DFT results

| crystal | case | theory | remark | thermodynamic threshold (T = 0 K) [eV] |
|---|---|---|---|---|
| process ZrHF₂(g) + e⁻ → ZrHF(g) + F⁺(g) + 2e⁻ | - | CCSD(T)//ωB97X-D3(BJ) | not checked against measurements | 24.34 |
| gas-phase ion-pair process e⁻ + V(SH)₄ → V(SH)₃⁺ + SH⁻ + e⁻ | - | ωB97M-V//ωB97X-D3(BJ) | not checked against measurements | 8.53 |
| the gas-phase dissociative ionization e⁻ + VCl2 → VCl⁺ + Cl + 2 e⁻ | - | B2GP-PLYP-D3(BJ)//ωB97X-D3(BJ) | not checked against measurements | 12.16 |
| gas-phase ion-pair formation e⁻ + SnH2Ph → SnHPh⁺ + H⁻ + e⁻ | - | CCSD(T)//ωB97X-D3(BJ) | not checked against measurements | 9.11 |
| I-atom loss on electron ionization of gaseous GeHI₂ (products: GeHI⁺ + I + 2 e⁻) | - | B2GP-PLYP-D3(BJ)//ωB97X-D3(BJ) | not checked against measurements | 10.32 |
| gas-phase dissociative ionization e⁻ + HfCl2(NMe2)2 → HfCl2(NMe2)⁺ + NMe2 + 2 e⁻ | - | ωB97M-V//ωB97X-D3(BJ) | not checked against measurements | 10.96 |
| gas-phase dissociative ionization e⁻ + GaMe2(OtBu) → GaMe2⁺ + OtBu + 2 e⁻ | - | B2GP-PLYP-D3(BJ)//ωB97X-D3(BJ) | not checked against measurements | 10.11 |
| gas-phase dissociative ionization e⁻ + ReMe → Re⁺ + CH3 + 2 e⁻ | - | r2SCAN-D4//ωB97X-D3(BJ) | not checked against measurements | 9.57 |
| reaction CoCl₂(NH₂)(g) + e⁻ → CoCl₂⁻(g) + NH₂(g) | - | ωB97M-V//ωB97X-D3(BJ) | not checked against measurements | -1.29 |
| F⁻ + IF₂⁺ ion-pair channel of gas-phase IF₃ under electron impact | - | ωB97M-V//ωB97X-D3(BJ) | not checked against measurements | 9.49 |
| gas-phase dissociative electron attachment e⁻ + Ni(acac)2 → Ni(acac)⁻ + acac | acac: acetylacetonato | B2GP-PLYP-D3(BJ)//ωB97X-D3(BJ) | not checked against measurements; a ground state's spin is unsure | 2.98 |
| process CO(OH)₂(g) + e⁻ → C(OH)₂(g) + O⁺(g) + 2e⁻ | parent molecule: carbonic acid | CCSD(T)//ωB97X-D3(BJ) | - | 20.15 |